DFT results

PBEsol+DMFT predicts that RuAg₂O₂F₄ (No. 12) has a max. long-lived d moment (PM state) of 0.008 Bohr magnetons and a max. instantaneous d moment of 1.417 Bohr magnetons. GAM predicts that Co₂Pt₂Cu (No. 44) has a D(E) averaged from about 0.2 eV below to about 0.2 eV above EF of 1.083 states/eV per atom, a spin polarization near EF of -70.94 % and a maximum site-projected spin moment of 1.990 Bohr magnetons. DFT-r2SCAN predicts that iridium replacing platinum (Ir_Pt) in Ca₃Pt₂In₃ (No. 157) (1 of 6 replaced) has a unit cell dimension a of 7.426 Å, a length of lattice vector c of 4.086 Å, an average distance from the impurity site to the 9 nearest atoms of 2.951 Å and an atomic volume change ΔΩ/Ω0 of 0.112 %. rev-vdW-DF2 predicts that a two-dimensional structure of Ni₂AsSe₂ (No. 194) (number of layers: 1) has a ΔHf of -0.23 eV per atom. PET-OMat-S (machine-learned potential) predicts that a (010)-oriented surface of YZr₅N₆ (No. 12) (d_slab = 4.9 Å) has a surface energy of 2.74 J m⁻². DFT-PBEsol gives a (110)-oriented surface of In₂AlP₃ (No. 36) (d_slab = 8.0 Å) a surface energy of 0.68 J m⁻². r²SCAN+D3(BJ) gives sodium replacing aluminum (Na_Al) in CaTi2O4-type MgAl₂O₄ (1 of 12 replaced) (remark: doubtful: it includes the strain energy of another functional's geometry) an energy of substitution of 8.63 eV. DFT-r2SCAN predicts that Sr₂Pt₄Zn₃In (No. 115) has a unit cell dimension a of 4.301 Å and a length of lattice vector c of 10.92 Å. DFT (LDA) gives chlorine replacing sulfur (Cl_S) (next to 2 Hf and 1 Zr) in a sheet of HfZrTiS₆ (3.33% Cl doping) a VBM depth below vacuum of 5.58 eV. DFT-HSE06 gives ordered Cd₀.₂₅Zn₀.₁₂₅Hg₀.₆₂₅S₀.₂₅Te₀.₇₅ (No. 8) a computed band gap of 0.44 eV. DFT-r2SCAN predicts that iron replacing platinum (Fe_Pt) (next to 12 Pt) in Pt₇Cu (No. 225) (1 of 28 replaced) has a D(E) averaged from about 0.4 eV below to about 0.4 eV above EF of 1.012 states/eV per atom, a spin polarization near EF of -0.21 % and a maximum site-projected spin moment of 3.510 Bohr magnetons. r²SCAN+SOC predicts that ordered ScTa₀.₅Nb₀.₅Ge (No. 115) (remark: doubtful: it includes the strain energy of another functional's geometry) has a ΔHf of -0.70 eV per atom.